Simulation summary

## tetragonal MgSc3Fe2 in P4/mmm
r²SCAN results
remark: doubtful: the cells may be in different spin or electronic states, so their differences needn't come from the stated change
ω_max(Γ) of the simulation cell: 311.6 cm⁻¹

## orthorhombic Ba2GeO4 in Pnma
HSE06 results
ω_max(Γ) of the simulation cell: 779.1 cm⁻¹

## Ga4PNAs2 in Pm
PBEsol results
ω_max(Γ) of the simulation cell: 549.1 cm⁻¹
mixing enthalpy with respect to Pmc21 Ga2NAs and Pmc21 Ga2PAs: 49.53 meV per atom

## monoclinic LiCu2VSe3S in Cm
PBEsol results
ω_max(Γ) of the simulation cell: 451.7 cm⁻¹
mixing enthalpy with respect to P-42m LiCu2VSe4 and P-42m LiCu2VS4: -2.086 meV per atom
Hill-averaged shear modulus GH: 11.60 GPa
polycrystalline Young's modulus (Hill): 30.19 GPa
Poisson's ratio (Voigt–Reuss–Hill average): 0.301
polycrystalline longitudinal sound velocity: 3.114 km s⁻¹

## trigonal ordered Hg0.5Cd0.5S0.5Te0.5 in P3m1
LDA results
ω_max(Γ) of the simulation cell: 258.3 cm⁻¹

## monoclinic SnTaNbS5O in Cm
SevenNet-0 (machine-learned potential) results
ω_max(Γ) of the simulation cell: 438.5 cm⁻¹

## K2I2BrCl in P1
r²SCAN results
ω_max(Γ) of the simulation cell: 187.2 cm⁻¹

## cubic Sn6SiS8 in F-43m
r²SCAN+rVV10 results
ω_max(Γ) of the simulation cell: 533.2 cm⁻¹

## monoclinic Sr9P5N in Cm
HSE06 results
ω_max(Γ) of the simulation cell: 331.8 cm⁻¹

## tetragonal Nb3Al in P4/mmm
PET-OMat-S (machine-learned potential) results
ω_max(Γ) of the simulation cell: 291.5 cm⁻¹

## tetragonal ordered K0.5Rb0.5MgBi in P4mm
PBEsol results
ω_max(Γ) of the simulation cell: 246.4 cm⁻¹
mixing enthalpy with respect to P4/nmm RbMgBi and P4/nmm KMgBi: 1.864 meV per atom

## trigonal Mo2Al in P-3m1
EAM (force field) results
ω_max(Γ) of the simulation cell: 279.2 cm⁻¹